transition structure for formation of W(CH3)F5 and Ga(CH3)2F via gas-phase ligand exchange of WF6 with Ga(CH3)3, singlet path | ωB97X-V | length of the W-F bond being cleaved 1.93 Å | Mayer bond order of the scissile tungsten–fluorine bond 0.78 | length of the Ga-C bond being cleaved 2.05 Å | Mayer bond order of the scissile gallium–carbon bond 0.75 | incipient W–C bond distance 2.88 Å | Mayer bond order of the incipient W···C bond 0.34
4H-SiC (P63mc), Al on Si's site next to interstitial F, 4H polytype, charge -1, spin 1/2, on the hexagonal site of Si, about C1 symmetry, nucleus: C with 3 Si at 1.85 to 1.87 Å and 1 Al at 1.94 Å, 3.4 Å from the atom with the most spin | hybrid DFT (HSE06) (remark: this charge is never the stable one) | carbon-13 contact hyperfine coupling 11.5 MHz | anisotropic ¹³C HFC A_aniso (A∥ = A_iso + 2A_aniso) 3.78 MHz | atomic spin population (Voronoi partitioning) 0.034 electrons | spin-up minus spin-down s occupation in the atom's PAW sphere 0.002 electrons | l = 1 component of the spin population in the atom's PAW sphere 0.019 electrons
beta-gallium oxide, substitutional S impurity at the O site, threefold (two octahedral Ga neighbors) O site, charge +2, S relaxed off the site, no free-carrier scattering, 1e20 defects/cm³, axes b < c < a | r2SCAN + T-matrix and Boltzmann transport (remark: this method missed its lab check on dopants that give free carriers; the defect's scattering is probably a little low) | lattice thermal conductivity along the a axis at 300 K 11.9 W/mK | κL along b at 300 K 17.1 W/mK | lattice contribution to the thermal conductivity normal to both the a and b axes at 300 K 15.1 W/mK
the reaction AlH3(N(CH3)3)* → AlH2(N(CH3)3)* + H* on Ru(0001) precovered with 9.8 O per nm², 1.02 nm² cell | RPBE//rev-vdW-DF2 (remark: it may split as it lands; the layer rearranges into a higher form than its reference, and a lower one may exist) | forward activation barrier from the adsorbed reactant 0.51 eV